Computed values

Q: What does r2SCAN+rVV10 give for PtTb₇I₁₂ (space group R-3)?
A: The volume is 36.5 Å³/atom.

Task: estimate the r2SCAN meta-GGA result for Nb₁₁Hf (space group Cmmm).
Answer: volume 18.3 Å³/atom

Task: estimate the r2SCAN meta-GGA result for SrAg2Al2 (space group I4/mmm).
Answer: volume 22.1 Å³/atom

Task: estimate the r2SCAN+rVV10 result for GdTbAg2Te4 (space group Cmm2).
Answer: volume 29.6 Å³/atom

Q: What does r2SCAN meta-GGA give for Mg4ScS5 (space group I4/mmm)?
A: The volume is 17.7 Å³/atom.

Q: What does r2SCAN meta-GGA give for Y₈CTe₄S₃ (space group R-3m)?
A: The volume is 24.5 Å³/atom.

Q: What does r2SCAN meta-GGA give for Rh₃MgB (space group Amm2)?
A: The volume is 13.2 Å³/atom.

Q: What does r2SCAN meta-GGA give for GaTa₅P₂ (space group I4/mcm)?
A: The volume is 15.7 Å³/atom.

Task: estimate the r2SCAN meta-GGA result for In₃Pd₂Ti₃ (space group Immm).
Answer: volume 17.9 Å³/atom

Task: estimate the r2SCAN meta-GGA result for MgPd12Pt3 (space group P4/mmm).
Answer: volume 15.0 Å³/atom

Task: estimate the r2SCAN+U result for In2VF4 (space group Pbam).
Answer: volume 18.1 Å³/atom

Q: What does r2SCAN+rVV10 give for KCsCl₂ (space group R-3m)?
A: The volume is 35.5 Å³/atom.

Task: estimate the r2SCAN+U result for CrK₂CsF₆ (space group P2₁/c).
Answer: volume 18.1 Å³/atom

Task: estimate the r2SCAN+rVV10 result for Pu₂CaTl₃Te₆ (space group C2/m).
Answer: volume 34.9 Å³/atom

Q: What does r2SCAN meta-GGA give for GaPd₂La₂ (space group C2/m)?
A: The volume is 23.7 Å³/atom.

Task: estimate the r2SCAN meta-GGA result for Sn₃Sc₅P (space group P6₃/mcm).
Answer: volume 22.0 Å³/atom